First-principles data

## W (Im-3m, cubic), adsorbed atomic C on the (110) surface, (5 4 -1) vicinal without reconstruction, 11.6 Å wide terraces separated by steps running along [1-11], step-bound C with bonds to 1 edge W and 2 terrace W, C–C spacing 8.2 Å along the step
PBEsol results
remark: converged only to about 0.04 eV
work function change relative to the clean surface: 0.16 eV

## TiN (Fm-3m, cubic), adsorbed atomic C on the (100) surface, ideal unreconstructed (501) vicinal, 10.5 Å terraces, steps running along [010], C decorating the step at a linear density of 1/8.4 Å⁻¹ and bonded to 1 N and 1 Ti, all at the step edge
PBEsol results
remark: converged only to about 0.04 eV
work function change relative to the clean surface: 0.65 eV

## Cu (Fm-3m, cubic), solute Au on the (111) surface, Au dopant occupying a step-edge Cu lattice site, one dopant per 7.6 Å step length, non-reconstructed (332) vicinal slab, 11.7 Å terraces, close-packed B-step with a triangular microfacet
PBEsol results
remark: converged only to about 0.04 eV
work function change relative to the clean surface: 0.09 eV

## Ru (P63/mmc, hexagonal), adsorbed atomic I on the (0001) surface, unreconstructed stepped (01-19) slab, B-type steps (close-packed, triangular microfacet) alternating with A-type, terraces 10.5 Å wide on average, I adatom on an fcc site at the centre of the terrace, 3-fold coordinated by terrace Ru, 8.1 Å of step per adatom
PBEsol results
remark: converged only to about 0.04 eV
work function change relative to the clean surface: -0.19 eV

## Co (Fm-3m, cubic), solute Al on the (111) surface, Al substituting for a mid-terrace surface Co atom on unreconstructed vicinal (332), close-packed B-type steps (triangular microfacet), terrace width 11.3 Å, one Al per 7.3 Å of step
PBEsol results
remark: converged only to about 0.04 eV
work function change relative to the clean surface: -0.02 eV